| Formula | Symmetry | Theory | Result |
|---|---|---|---|
| BiMnHfO₅ | Pbam, orthorhombic | r2SCAN+U | E_form -2.45 eV atom⁻¹ |
| ScAlTeO₆ | P321, trigonal | r2SCAN meta-GGA | density 5.08 g/cm³; energy above the lowest-energy combination of other phases 24 meV per atom; atomization energy per atom 5.51 eV atom⁻¹ |